According to r2SCAN, an O atom (bonded to 3 In and 1 Zn; 3.06 Å from the defect) at interstitial H (charge -1; as H on metal; nearest metals In at 1.8 Å, In at 1.9 Å, In at 3.0 Å, In at 3.5 Å and Zn at 3.6 Å) in a-In-Zn-O (cation ratio In:Zn = 5:1) (remark: such values missed their lab check; a learned potential made the glass; usually not the lowest form at this charge) has a ¹⁷O quadrupole coupling constant (C_Q) of 1.76 MHz and an electric field gradient asymmetry parameter of 0.71.
According to r2SCAN, an O atom (bonded to 2 In and 1 Ga; to 2 In and 2 Ga without the defect; 3.04 Å from the defect) at interstitial H (charge +1; as a hydroxyl; nearest metals In at 2.6 Å, In at 2.7 Å, In at 2.7 Å, Zn at 2.9 Å and Ga at 2.9 Å) in amorphous In-Ga-Zn oxide (In:Ga:Zn = 5:1:6) (remark: such values missed their lab check; a learned potential made the glass; includes a lasting rearrangement of the glass) has a ¹⁷O quadrupole coupling constant (C_Q) of 3.58 MHz and an electric field gradient asymmetry parameter of 0.71.